DFT results

Calculations on Al-site Sb at the (111) ISF in AlN (space group F-43m, #216) (charge 0) with r²SCAN (VASP) (remark: not checked against measurements) yield an E_seg at the site nearest the fault plane, negative for binding of 0.442 eV, a segregation energy at the lowest-energy site near the fault (negative = bound) of 0.018 eV and a change in the fault energy per 1% of sites (of the Al sites, estimated for a dilute random solution) of 11.7 mJ/m².

With RPBE on rescaled rev-vdW-DF2 geometries, we obtain for Co/Si-terminated CoSi(100) with one Co atom 3.0 Å below the surface replaced by Sc (remark: the same calculation in rev-vdW-DF2 missed its lab check on pure metals) an energy of segregation from the corresponding site 4.3 Å deep to this site (negative if favorable) of -0.79 eV.

With PBEsol on r²SCAN geometries, we obtain for Zn-site Al at the (111) ISF in ZnS (space group F-43m, #216) (charge +1) (remark: not checked against measurements) a dopant segregation energy at the site closest to the fault plane, taken from the side of the polar fault with the lower dopant energy, negative values meaning segregation is favored of 0.001 eV and a dopant segregation energy at the most favorable site near the fault, taken from the side of the polar fault with the lower dopant energy, negative values meaning segregation is favored of -0.011 eV.

Calculations on Ga in place of one Al atom in the top plane of the Al-terminated NiAl(100) surface with r²SCAN+rVV10 on rescaled rev-vdW-DF2 geometries (remark: the same calculation in rev-vdW-DF2 missed its lab check on pure metals) yield an energy of segregation from the corresponding site 5.7 Å deep to this site (negative if favorable) of -0.38 eV.

Calculations on Ru in place of one Al atom 2.1 Å below the Al/Ru-terminated RuAl(110) surface with rev-vdW-DF2 (remark: this method missed its lab check on pure metals; magnetic, but relaxed without spin; reference state: magnetic, but relaxed without spin) yield an energy of segregation from the corresponding site 4.2 Å deep to this site (negative if favorable) of -0.01 eV.

Calculations on Au solute atom at an Os lattice site near the I2 SF on (0001) of Os (space group P6_3/mmc, #194) with r²SCAN (remark: not checked against measurements; the reference site may not be converged) yield an E_seg at the site nearest the fault plane, negative for binding of -0.811 eV.

With rev-vdW-DF2, we obtain for Ag in place of one Si atom 2.3 Å below the Mo/Si-terminated tetragonal MoSi2(110) surface (remark: this method missed its lab check on pure metals; reference state: run without spin, though it may be magnetic) an energy of segregation from the corresponding site 4.5 Å deep to this site (negative if favorable) of 0.03 eV.

Calculations on He_i at a (4,1)-type SF on the (0001) plane in SiC (space group P6_3mc, #186) (4H polytype, Zhdanov numbers counted towards the Si face, charge 0) with r²SCAN (VASP) (remark: not checked against measurements) yield a segregation energy at the lowest site near the fault centre, negative if bound of -0.009 eV.

Calculations on S solute atom at an Se lattice site near the I2 SF on (0001) of CdSe (space group P6_3mc, #186) (charge 0) with r²SCAN (VASP) (remark: not checked against measurements) yield an E_seg at the site nearest the fault plane, negative for binding of 0.006 eV and a segregation energy at the lowest-energy site near the fault (negative = bound) of 0.001 eV.

With RPBE on r²SCAN geometries, we obtain for Mg replacing Pt at the peak of the γ-surface path for a 1/6[11-2] displacement on (111) in Pt (space group Fm-3m, #225) (remark: not checked against measurements) an E_seg at the site nearest the fault plane, negative for binding of -0.021 eV and a segregation energy at the lowest-energy site near the fault (negative = bound) of -0.068 eV.

Calculations on calcium on a boron site at a coherent twin boundary (CTB) on (111) in BAs (space group F-43m, #216) (a rotation twin, charge -1) with PBEsol on rescaled r²SCAN geometries (VASP) (remark: not checked against measurements; a lower structure may be missing; uncertain by about 0.005 eV from the potential step across the fault) yield a dopant segregation energy at the site closest to the fault plane, taken from the side of the polar fault with the lower dopant energy, negative values meaning segregation is favored of -0.108 eV and a dopant segregation energy at the most favorable site near the fault, taken from the side of the polar fault with the lower dopant energy, negative values meaning segregation is favored of -0.514 eV.

With RPBE on rescaled rev-vdW-DF2 geometries, we obtain for Si in place of one Ti atom 0.2 Å below the TiN(100) surface (remark: the same calculation in rev-vdW-DF2 missed its lab check on pure metals; reference state: run without spin, though it may be magnetic) an energy of segregation from the corresponding site 4.2 Å deep to this site (negative if favorable) of -0.24 eV.